Computed values

Compound; Space group; Functional; Result
LiYPd2P2; P63/mmc; DFT-PBEsol; ΔE_f -1.0 eV per atom
ZrPH; P-6m2; DFT-PBE; ΔE_f -1.1 eV per atom
sodium tetrafluoroaluminate; C2; DFT-r2SCAN; "mass density 2.61 g/cc; E_hull (compound itself excluded from the hull) 33 meV atom⁻¹; cohesive energy (E_coh) 4.94 eV per atom"
Li3AuH; Pm-3m; DFT-PBEsol; "ω_ln 33.2 meV; London penetration depth λ_L in the clean limit 45 nm; intrinsic coherence length ξ_0 1794 nm; electron–phonon coupling constant times mean square phonon energy 1384 meV²"